DFT results

According to r2SCAN, a Br atom occupying a Cl lattice site (BrCl) in tetragonal Bi2ClO4Y (P4/mmm) (1 in 4) has a unit-cell edge length a of 3.869 angstrom, a c of 9.044 angstrom, an average nearest-neighbor distance at the 20-coordinate dopant site of 3.613 angstrom and a volume change per atom of 1.086 %.

According to r2SCAN+rVV10, the (001) face of orthorhombic MoSi6Ta2 (C222) (13.1 Å film) has a workfunction of 4.0 eV.